Computed values

## sodium terbium selenide (NaTbSe2) (R-3m), (11-20)-plane biaxial strain: -3%
EV93 results
maximum spin magnetic moment on a single atom: 5.743 μ_B

## potassium gold sulfide (KAu3S2) (R-3m)
r²SCAN results
calculated density: 8.878 g cm⁻³
avg. NN distance rNN: 2.673 Å
lattice parameter a: 3.872 Å
cell parameter along the c axis: 30.00 Å
mean radius of the first coordination shell around the gold site: 2.734 Å

## magnesium tin lead telluride (MgSn2PbTe4) (P2/m)
GGA-PBEsol results
lowest zone-center optical phonon frequency (negative if imaginary): 30.63 cm^-1

## Zn4Cd6SeSTe8 (P1), (001)-plane biaxial strain: +1%
MACE-MPA-0 (machine-learned potential) results
volume: 32.3 A^3/atom

## Rb4HfS4 (I-42m)
HSE results
calculated minimum direct band gap: 3.409 eV

## SnC2N2Se2 (P-1), P = 2 GPa
r²SCAN+rVV10 results
me*: 1.29 m₀

## intermetallic AlMo (C2/m)
r²SCAN results
enthalpy of formation: -0.17 eV per atom

## intermetallic BaAu (Pnma)
WC results
remark: doubtful: it includes the strain energy of another functional's geometry
enthalpy of formation: -0.71 eV per atom

## magnesium silver tin selenide (MgAg2SnSe4) (I-42m), (110)-plane biaxial strain: -0.75%
vdW-DF2 results
volume: 30.3 A^3/atom

## fcc Ar (Fm-3m)
rVV10 results
volume: 34.2 A^3/atom

## manganese cadmium oxide (Mn3CdO4) (Pmmm)
MVS results
remark: not the ground state
total magnetic moment per atom: 1.88 μB per atom

## Cu2HgSnS3Se (Cm)
PET-OMAD-S (machine-learned potential) results
enthalpy of formation: -0.31 eV per atom

## intermetallic La2CuAu3Pb4 (P-4m2)
SCAN+rVV10 results
remark: doubtful: it includes the strain energy of another functional's geometry
enthalpy of formation: -0.50 eV per atom

## NbMn2Ga (Fm-3m), spins ferromagnetic
HSE results
total magnetic moment per atom: 1.53 μB per atom

## TlI-type SnS
HSEsol results
calculated minimum direct band gap: 1.029 eV
median energy of optical transitions: 3.004 eV
expt.: SnS (α, orthorhombic): smallest direct gap 1.3 eV

## SrScAgTe3 (C2/m)
GGA-PBEsol results
lowest zone-center optical phonon frequency (negative if imaginary): 12.58 cm^-1